First-principles data

Crystal  Space group  Case  Method  Remark  Result
ZnFe2S4  Pc  -  r2SCAN meta-GGA  -  density 3.47 g/cm³; energy above competing phases 52 meV/atom; cohesive energy 3.85 eV/atom
scandium(III) telluride  R-3c  spin-restricted  r2SCAN+rVV10  -  theoretical least direct gap 0.64 eV
CrAl4C4  P63/mmc  -  r2SCAN meta-GGA  -  volume 11.2 Å³ per atom
Ti2SiAs  Cmcm  -  r2SCAN meta-GGA  the crystal is unstable  energy given off on taking up H2 0.80 eV per molecule
BaMgO2  P3_121  -  diffusion Monte Carlo on cohesion (with LDA's fixed nodes)  -  cohesive energy by diffusion Monte Carlo 5.02 eV per atom
K3NaAg4(NO3)4F4  Pm  -  r2SCAN meta-GGA  -  volume 14.6 Å³ per atom
TiTaMn4  P63mc  -  r2SCAN meta-GGA  -  bulk modulus 88 GPa
SrIrO4  P-1  -  r2SCAN meta-GGA  -  formation energy -1.59 eV per atom